Q: What does DFT-r2SCAN give for tetragonal B4 Cr1 Nb4 Os1 in P4/m, #83 (remark: doubtful: it includes the strain energy of another functional's geometry)?
A: The E_f is -0.66 eV per atom.

Q: What does DFT-r2SCAN give for trigonal Ca1 O6 Zn5 in P3m1, #156?
A: The E_f is -1.84 eV per atom.

Task: estimate the rev-vdW-DF2 result for Cu5Al6 in Immm (remark: doubtful: it includes the strain energy of another functional's geometry).
Answer: E_f -0.15 eV per atom

Task: estimate the OFR2 result for VCu3 in P63/mmc (remark: doubtful: it includes the strain energy of another functional's geometry).
Answer: E_f 0.16 eV per atom

Q: What does DFT-r2SCAN give for MgSnS2 in P4/nmm?
A: The E_f is -1.00 eV per atom.

Q: What does DFT-r2SCAN give for InGaSb2 in R-3m?
A: The E_f is 0.01 eV per atom.

Q: What does DFT-HSE06 give for tetragonal Fe1 Ir2 Nb1 in P4/mmm, #123 (remark: doubtful)?
A: The E_f is -0.56 eV per atom.

Task: estimate the BEEF-vdW result for orthorhombic Au4 Mn1 Pd3 in Immm, #71 (remark: doubtful: it includes the strain energy of another functional's geometry).
Answer: E_f -0.16 eV per atom

Q: What does BEEF-vdW give for rhombohedral Cd1 F6 Si1 in R-3, #148?
A: The E_f is -2.88 eV per atom.

Q: What does DFT-r2SCAN give for tetragonal Ag5 Mg4 Ta1 in P4/mmm, #123?
A: The E_f is -0.05 eV per atom.

Q: What does PET-MAD-S 1.6 (machine-learned potential) give for Ge2H6Zn in P21/c (remark: doubtful: it includes the strain energy of another functional's geometry)?
A: The E_f is 0.20 eV per atom.

Q: What does DFT-PBEsol give for monoclinic Bi1 Hf1 O6 Sr2 in P21/c, #14?
A: The E_f is -2.61 eV per atom.

Q: What does MACE-MPA-0 (machine-learned potential) give for rhombohedral Al1 Y4 Zn2 in R-3m, #166?
A: The E_f is -0.24 eV per atom.

Q: What does r2SCAN+rVV10 give for rhombohedral As1 Sb2 Te4 in R-3m, #166?
A: The E_f is -0.01 eV per atom.

Task: estimate the DFT-PBEsol result for orthorhombic Pd3 Pt3 Sc1 Y5 in Imm2, #44.
Answer: E_f -1.02 eV per atom

Task: estimate the r2SCAN+D3(BJ) result for monoclinic S4 Se1 Ti1 in P2/m, #10.
Answer: E_f -0.65 eV per atom